Task: estimate the r2SCAN with HSE06 band edges result for F on O's site in BaMg3(CO3)4 (space group R32) (site 9e at 0.87 0 0.5).
Answer: transition level ε(+1/0) measured from the VBM 3.49 eV, transition level ε(+1/0) measured down from the CBM 3.32 eV, transition level ε(0/-1) measured from the VBM 4.14 eV and transition level ε(0/-1) measured down from the CBM 2.68 eV

Q: What does PBE0 give for Al on Zr's site next to Sr on Hf's site in HfZrO4 (space group Pc) (an ordered alloy) (remark: the host may rearrange around Al_Zr–Sr_Hf(0); the host may rearrange around Al_Zr–Sr_Hf(-1))?
A: The transition level ε(0/-1) measured from the VBM is 1.65 eV.

Task: estimate the r2SCAN+rVV10 with HSE06 band edges result for C<sub>Sb</sub> in Al<sub>2</sub>Cs<sub>3</sub>Sb<sub>3</sub> (space group No. 11) (2e (0.32, 0.25, 0.46)) (remark: further charges may be stable).
Answer: transition level ε(+1/-1) measured from the VBM 0.45 eV and transition level ε(+1/-1) measured down from the CBM 0.81 eV

Task: estimate the HSE06 hybrid DFT result for Cl on Se's site in InSiSe3 (space group P-31m) (remark: further charges may be stable).
Answer: transition level ε(+1/0) measured from the VBM 1.62 eV and transition level ε(+1/0) measured down from the CBM 0.01 eV

Q: What does r2SCAN with HSE06 band edges give for La<sub>Sr</sub> in SnCaSr (space group No. 62)?
A: The transition level ε(+1/0) measured from the VBM is 0.66 eV and the transition level ε(+1/0) measured down from the CBM is 0.01 eV.

Q: What does HSE06 hybrid DFT give for Cu on Sc's site in CuScS2 (space group P3m1) (remark: further charges may be stable)?
A: The transition level ε(-1/-2) measured from the VBM is 0.37 eV and the transition level ε(-1/-2) measured down from the CBM is 1.52 eV.

Task: estimate the r2SCAN+rVV10 with HSE06 band edges result for Th<sub>K</sub> in ThK<sub>2</sub>SeS<sub>2</sub> (space group No. 12) (2d position, fractional coordinates 0, 0.5, 0.5).
Answer: transition level ε(+3/+2) measured from the VBM 2.43 eV, transition level ε(+3/+2) measured down from the CBM 1.23 eV, transition level ε(+2/+1) measured from the VBM 2.80 eV, transition level ε(+2/+1) measured down from the CBM 0.87 eV, transition level ε(+1/0) measured from the VBM 3.08 eV and transition level ε(+1/0) measured down from the CBM 0.59 eV

Q: What does HSE06 hybrid DFT give for a nearest-neighbor Si<sub>Hf</sub>–V<sub>Hf</sub> pair in baddeleyite-type hafnia (remark: the host may rearrange around Si_Hf–v_Hf(0); Si_Hf–v_Hf can rearrange into a lower defect)?
A: The transition level ε(0/-3) measured from the VBM is 1.70 eV and the transition level ε(0/-3) measured down from the CBM is 3.98 eV.